Calculations on COSe in R3m with HSE06+BSE yield a binding energy of the lowest direct exciton of 3.553 eV and an energy of the lowest bright exciton of 4.080 eV. With HSE06+BSE, we obtain for ScKS₂O₈ in C2/m a binding energy of the lowest direct exciton of 1.815 eV, an energy of the lowest bright exciton of 4.819 eV, an onset of strong absorption (10 per μm) of 4.834 eV, a reflectance at 589 nm of 6.243 % and a refractive index at 589 nm of 1.666. Experiment gives ScKS2O8 (phase not stated) a refractive index of 1.528 (single crystal, at 589 nm, in the basal plane, crystals regarded as uniaxial positive). Calculations on AgBiTe₂ in R-3m (started as P-3m1) with vdW-DF3-opt2 (remark: doubtful: it includes the strain energy of another functional's geometry) yield an energy relative to the R3m structure of -187.6 meV/atom. Calculations on 3R-Lu₂CCl₂ (at 1 GPa) with HSE06+D3 yield a theoretical smallest direct gap of 1.887 eV and a hole mass (harmonic mean over directions) of 0.915 m_e. Calculations on MgZnSe2 in P3m1 with PBEsol+D3 yield an electron effective mass of 0.14 m_e. Calculations on Pd5Ni7 in Cmmm (on the lattice of Co5Ni7) with PBEsol yield a magnetic moment of 0.49 μB/atom. Calculations on Mg₇Bi₂ in P-31m with HSE06 yield a theoretical band gap of 0.00 eV. With MACE-MPA-0 (machine-learned potential), we obtain for NbTiPt₆ in P4/mmm a shear modulus (Hill average) of 97.26 GPa, a Young's modulus (Hill average) of 258.0 GPa, an elastic constant C11 of 357.6 GPa, an elastic constant C12 of 193.0 GPa, an elastic constant C13 of 193.1 GPa and an elastic constant C33 of 353.9 GPa. With r²SCAN, we obtain for Mg₄In₃Ga in P4/mmm a lattice constant a of 3.179 Å, a lattice constant c of 17.09 Å, a density of 4.919 g/cm³ and a mean distance to the nearest neighbour of 3.067 Å. With rVV10, we obtain for C10F8 in P21/c a lowest optical phonon at the zone centre (negative if imaginary) of 20.25 cm⁻¹. With SevenNet-l3i5 (machine-learned potential), we obtain for CdAu₂Ga in P6₃/mmc a formation energy of -0.19 eV/atom. With PBEsol, we obtain for Eu₂H₃F in P-3m1 a density of states within about 0.2 eV of the Fermi level of 0.131 states/eV per atom, a spin polarisation near the Fermi level of 99.66 %, a shear modulus (Hill average) of 28.58 GPa, a Young's modulus (Hill average) of 73.74 GPa, an elastic constant C11 of 110.8 GPa and an elastic constant C12 of 57.59 GPa.